We ran r2SCAN+SOC on the (110) surface of Fr3Bi [Fm-3m] (13.3 Å film) (remark: doubtful: it includes the strain energy of another functional's geometry) and found that its surface energy is 0.13 J/m².
We ran LDA on a Ga₂AsBi(110) slab [#122] (film thickness 19.1 Å) (remark: doubtful: it includes the strain energy of another functional's geometry) and found that its surface energy is 0.64 J/m².
We ran MACE-MPA-0 (machine-learned potential) on a Co₂ZnGe(110) slab [#123] (film thickness 10.0 Å) and found that its surface energy is 1.27 J/m².
We ran HSE06 on an YHOSe(010) slab [#11] (film thickness 9.9 Å) and found that its surface energy is 0.64 J/m².
We ran r2SCAN-L on a LuNiAl₂(001) slab [#63] (film thickness 13.5 Å) (remark: doubtful: it includes the strain energy of another functional's geometry) and found that its surface energy is 1.83 J/m².
We ran PET-OMAD-S (machine-learned potential) on an InAlBP₃(112̄0) slab [#156] (film thickness 9.3 Å) and found that its surface energy is 0.44 J/m².
We ran optB88-vdW on a LaIrAs₂(112̄0) slab [#166] (film thickness 4.1 Å) (remark: doubtful: it includes the strain energy of another functional's geometry) and found that its surface energy is 1.09 J/m².
We ran HSE06 on a W₇Ni₆(101̄1) slab [#166] (film thickness 4.1 Å) (remark: doubtful: it includes the strain energy of another functional's geometry) and found that its surface energy is 3.18 J/m².
We ran PBEsol on an ordered In₀.₅Al₀.₅As₀.₅Sb₀.₅(112̄0) slab [#156] (film thickness 10.8 Å) and found that its surface energy is 0.43 J/m².
We ran PET-OMat-S (machine-learned potential) on the (10-10) surface of La3Rh2In3 [P-62m] (19.8 Å film) and found that its surface energy is 0.85 J/m².
When the (100) surface of SrB2C2 [P4/mbm] (5.4 Å film) is calculated with PBEsol, the surface energy is 2.16 J/m².
We ran LDA on the (110) surface of TaMoNiAl [F-43m] (6.5 Å film) (remark: doubtful: it includes the strain energy of another functional's geometry) and found that its surface energy is 2.60 J/m².